- Na3Ca3GaP4 (P63mc): r²SCAN modulus of the calcium nuclear quadrupole coupling e²Qq/h 1.05 MHz, maximum calcium nuclear quadrupole resonance (NQR) frequency 0.206 MHz, V_zz at the Ga nucleus 2.85 ×10²¹ V/m², EFG asymmetry parameter η at the Ga site 0.00, modulus of the gallium nuclear quadrupole coupling e²Qq/h 11.8 MHz, maximum gallium nuclear quadrupole resonance (NQR) frequency 5.90 MHz
- CuCrIrO6 (Cc): r²SCAN+U modulus of the chromium nuclear quadrupole coupling e²Qq/h 16.0 MHz, maximum chromium nuclear quadrupole resonance (NQR) frequency 8.08 MHz
- Cs₃Se₈ThU₃ (#166): r²SCAN+rVV10 modulus of the thorium nuclear quadrupole coupling e²Qq/h 848 MHz, maximum thorium nuclear quadrupole resonance (NQR) frequency 254 MHz
- ZrAu6Al (C2/m): r²SCAN modulus of the aluminum nuclear quadrupole coupling e²Qq/h 4.95 MHz, maximum aluminum nuclear quadrupole resonance (NQR) frequency 1.42 MHz
- L12 Mn3Sb (Pm-3m): r²SCAN modulus of the antimony nuclear quadrupole coupling e²Qq/h 60.1 MHz, maximum antimony nuclear quadrupole resonance (NQR) frequency 18.0 MHz
- TiV3Se8 (R-3m): r²SCAN+rVV10 modulus of the vanadium nuclear quadrupole coupling e²Qq/h 4.81 MHz, maximum vanadium nuclear quadrupole resonance (NQR) frequency 1.00 MHz
- C₁₅H₁₅NO₄S (#2): r²SCAN+rVV10 modulus of the sulfur nuclear quadrupole coupling e²Qq/h 13.3 MHz, maximum sulfur nuclear quadrupole resonance (NQR) frequency 6.67 MHz
- SrCu2Zn5 (Immm): r²SCAN modulus of the copper nuclear quadrupole coupling e²Qq/h 3.06 MHz, maximum copper nuclear quadrupole resonance (NQR) frequency 1.59 MHz
- CaCuGe₂ (#63): r²SCAN modulus of the copper nuclear quadrupole coupling e²Qq/h 12.1 MHz, maximum copper nuclear quadrupole resonance (NQR) frequency 6.19 MHz
- Mg₂NbPt₉ (#123): r²SCAN modulus of the niobium nuclear quadrupole coupling e²Qq/h 6.67 MHz, maximum niobium nuclear quadrupole resonance (NQR) frequency 1.11 MHz
- Au₁₁CaCu (#12): r²SCAN modulus of the copper nuclear quadrupole coupling e²Qq/h 15.0 MHz, maximum copper nuclear quadrupole resonance (NQR) frequency 8.42 MHz
- Bi₂PaRb₂S₆ (#12): r²SCAN+rVV10 modulus of the bismuth nuclear quadrupole coupling e²Qq/h 41.8 MHz, maximum bismuth nuclear quadrupole resonance (NQR) frequency 6.38 MHz
- CrKP₂Se₇ (#5): r²SCAN+rVV10 modulus of the chromium nuclear quadrupole coupling e²Qq/h 2.99 MHz, maximum chromium nuclear quadrupole resonance (NQR) frequency 1.52 MHz, V_zz at the P nucleus 2.56 ×10²¹ V/m², EFG asymmetry parameter η at the P site 0.19
- Rb2PtI2Br4 (I4/mmm): r²SCAN+rVV10 modulus of the iodine nuclear quadrupole coupling e²Qq/h 1356 MHz, maximum iodine nuclear quadrupole resonance (NQR) frequency 407 MHz, V_zz at the Br nucleus 55.5 ×10²¹ V/m², EFG asymmetry parameter η at the Br site 0.04, modulus of the bromine nuclear quadrupole coupling e²Qq/h 414 MHz, maximum bromine nuclear quadrupole resonance (NQR) frequency 207 MHz
- K2BaCr2O8 (R-3m): r²SCAN modulus of the barium nuclear quadrupole coupling e²Qq/h 113 MHz, maximum barium nuclear quadrupole resonance (NQR) frequency 56.6 MHz, V_zz at the Cr nucleus 0.37 ×10²¹ V/m², EFG asymmetry parameter η at the Cr site 0.00, modulus of the chromium nuclear quadrupole coupling e²Qq/h 1.36 MHz, maximum chromium nuclear quadrupole resonance (NQR) frequency 0.678 MHz
- Al₄CoSc₂Si₂ (#139): r²SCAN modulus of the cobalt nuclear quadrupole coupling e²Qq/h 30.9 MHz, maximum cobalt nuclear quadrupole resonance (NQR) frequency 6.62 MHz, V_zz at the Al nucleus 3.61 ×10²¹ V/m², EFG asymmetry parameter η at the Al site 0.92, modulus of the aluminum nuclear quadrupole coupling e²Qq/h 12.8 MHz, maximum aluminum nuclear quadrupole resonance (NQR) frequency 3.43 MHz
- NaCe2Br6 (P-31m): r²SCAN+U modulus of the bromine nuclear quadrupole coupling e²Qq/h 67.4 MHz, maximum bromine nuclear quadrupole resonance (NQR) frequency 34.4 MHz
- Mg14ZnCoO16 (P4/mmm): r²SCAN+U modulus of the cobalt nuclear quadrupole coupling e²Qq/h 109 MHz, maximum cobalt nuclear quadrupole resonance (NQR) frequency 23.4 MHz
- GeI₄V (#12): r²SCAN+U+rVV10 modulus of the vanadium nuclear quadrupole coupling e²Qq/h 0.379 MHz, maximum vanadium nuclear quadrupole resonance (NQR) frequency 0.081 MHz
- (SBr3)(AsF6) (P21/c): r²SCAN+rVV10 modulus of the sulfur nuclear quadrupole coupling e²Qq/h 25.7 MHz, maximum sulfur nuclear quadrupole resonance (NQR) frequency 12.9 MHz
- TaCo2Cu (P4/mmm): r²SCAN modulus of the cobalt nuclear quadrupole coupling e²Qq/h 29.4 MHz, maximum cobalt nuclear quadrupole resonance (NQR) frequency 6.24 MHz, V_zz at the Cu nucleus -0.94 ×10²¹ V/m², EFG asymmetry parameter η at the Cu site 0.00, modulus of the copper nuclear quadrupole coupling e²Qq/h 5.01 MHz, maximum copper nuclear quadrupole resonance (NQR) frequency 2.51 MHz
- Ga₂Pd₉Zr (#123): r²SCAN modulus of the gallium nuclear quadrupole coupling e²Qq/h 0.550 MHz, maximum gallium nuclear quadrupole resonance (NQR) frequency 0.275 MHz
- Nb2V3Ga (P63/mmc): r²SCAN modulus of the vanadium nuclear quadrupole coupling e²Qq/h 3.54 MHz, maximum vanadium nuclear quadrupole resonance (NQR) frequency 0.758 MHz, V_zz at the Ga nucleus -2.55 ×10²¹ V/m², EFG asymmetry parameter η at the Ga site 0.00, modulus of the gallium nuclear quadrupole coupling e²Qq/h 10.5 MHz, maximum gallium nuclear quadrupole resonance (NQR) frequency 5.27 MHz
- cobalt mercury thiocyanate (#82): r²SCAN modulus of the sulfur nuclear quadrupole coupling e²Qq/h 32.5 MHz, maximum sulfur nuclear quadrupole resonance (NQR) frequency 17.6 MHz
- CaN₆Re₂Sr₃ (#164): r²SCAN modulus of the rhenium nuclear quadrupole coupling e²Qq/h 2841 MHz, maximum rhenium nuclear quadrupole resonance (NQR) frequency 852 MHz, V_zz at the N nucleus 6.25 ×10²¹ V/m², EFG asymmetry parameter η at the N site 0.58, modulus of the nitrogen nuclear quadrupole coupling e²Qq/h 3.09 MHz, maximum nitrogen nuclear quadrupole resonance (NQR) frequency 2.77 MHz
- C₅H₁₂ClN (#14): r²SCAN+rVV10 modulus of the chlorine nuclear quadrupole coupling e²Qq/h 8.26 MHz, maximum chlorine nuclear quadrupole resonance (NQR) frequency 4.15 MHz
- SrNiSiN (P4/nmm): r²SCAN modulus of the nickel nuclear quadrupole coupling e²Qq/h 12.1 MHz, maximum nickel nuclear quadrupole resonance (NQR) frequency 6.06 MHz, V_zz at the Si nucleus -5.77 ×10²¹ V/m², EFG asymmetry parameter η at the Si site 0.00, V_zz at the N nucleus -0.62 ×10²¹ V/m², EFG asymmetry parameter η at the N site 0.00
- Bi₃Rb₄SbSe₈ (#166): r²SCAN+rVV10 modulus of the antimony nuclear quadrupole coupling e²Qq/h 7.90 MHz, maximum antimony nuclear quadrupole resonance (NQR) frequency 2.37 MHz
- CaPt₂ScTi (#119): r²SCAN modulus of the scandium nuclear quadrupole coupling e²Qq/h 19.5 MHz, maximum scandium nuclear quadrupole resonance (NQR) frequency 4.19 MHz, V_zz at the Ti nucleus 1.95 ×10²¹ V/m², EFG asymmetry parameter η at the Ti site 0.00, modulus of the titanium nuclear quadrupole coupling e²Qq/h 11.6 MHz, maximum titanium nuclear quadrupole resonance (NQR) frequency 2.49 MHz
- Co₃GaTa₂ (#194): r²SCAN modulus of the cobalt nuclear quadrupole coupling e²Qq/h 25.2 MHz, maximum cobalt nuclear quadrupole resonance (NQR) frequency 5.40 MHz, V_zz at the Ga nucleus -0.29 ×10²¹ V/m², EFG asymmetry parameter η at the Ga site 0.00, modulus of the gallium nuclear quadrupole coupling e²Qq/h 1.22 MHz, maximum gallium nuclear quadrupole resonance (NQR) frequency 0.608 MHz
- BBaGa₂Ru₂ (#123): r²SCAN modulus of the ruthenium nuclear quadrupole coupling e²Qq/h 83.9 MHz, maximum ruthenium nuclear quadrupole resonance (NQR) frequency 22.9 MHz, V_zz at the Ga nucleus 1.25 ×10²¹ V/m², EFG asymmetry parameter η at the Ga site 0.00, modulus of the gallium nuclear quadrupole coupling e²Qq/h 5.17 MHz, maximum gallium nuclear quadrupole resonance (NQR) frequency 2.59 MHz
- B₂BiHf₃ (#194): r²SCAN modulus of the bismuth nuclear quadrupole coupling e²Qq/h 679 MHz, maximum bismuth nuclear quadrupole resonance (NQR) frequency 113 MHz